Simulation summary

Compound & Symmetry & System & Functional & Remark & Result & experiment \\
\hline
Sc4MgZnS8 & F-43m & neutral Zn-on-Sc antisite, 28-atom cell, from the pure elements & DFT-LDA & doubtful: it includes the strain energy of another functional's geometry & defect formation energy 5.19 eV & - \\
TaTe2 & R-3m & sheet, 3 layers & PBE+D3(BJ) & - & DOS within ~0.2 eV of EF 0.631 states/eV per atom & - \\
L11 PtPd & R-3m & - & DFT-LDA & doubtful & DOS within ~0.4 eV of EF 1.549 states/eV per atom & - \\
Pb4Te3Se & - & freestanding sheet & PBE0@PBE & doubtful & E_vac − E_CBM 3.03 eV & - \\
SiO2 & I-4 & - & DFT-LDA & - & calculated largest spacing between adjacent energy levels near the Fermi level 6.199 eV; calculated electronic gap between occupied and empty levels 6.199 eV & SiO2 (phase not stated): band gap 9.0 eV (300 K) \\
lonsdaleite-type tin & - & (10-11)-oriented surface, hydrogen-terminated film, 8.8 Å thick & PET-MAD-S 1.6 (machine-learned potential) & - & surface formation energy with respect to the bulk and H2 molecules 0.627 J m-2 & - \\
H4NiPdS2O10 & P-1 & - & GGA-PBE & - & largest on-site spin moment 1.646 μ_B & - \\
InScN2 & Pmmn & - & DFT-LDA & - & total (electronic + ionic) dielectric constant 40.1 & - \\
tantalum monoboride & Cmcm & (001)-oriented surface, slab thickness = 9.4 Å & WC & doubtful: it includes the strain energy of another functional's geometry & surface energy 3.75 J m-2 & - \\
4H-SnSe2 & P63mc & sheet, 5 layers & PBE+D3(BJ) & - & cleavage energy Ecl 0.37 J m-2 & - \\
CsLiBr2 & P4/nmm & (100)-oriented surface, slab thickness = 7.8 Å & HSE06@PBE & - & E_vac − E_CBM 1.54 eV & - \\
GeSiO4 & C222_1 & - & GGA-PBE & - & calculated electronic band gap 4.22 eV & - \\
Al4GaB7N12 & P3m1 & - & HSEsol & - & calculated electronic band gap 3.99 eV & - \\
schiavinatoite (BNbO4) & - & - & GGA-PBEsol & doubtful: it includes the strain energy of another functional's geometry & formation enthalpy -2.76 eV atom⁻¹ & - \\
CuNi3Sn2 & Immm & (001)-oriented surface, slab thickness = 6.4 Å & GGA-PBE & - & calculated electronic band gap 0.00 eV & - \\
AlGaP2 & P3m1 & (11-20)-oriented surface, slab thickness = 5.8 Å & HSE06@PBE & - & ionization potential (IP) 6.18 eV & - \\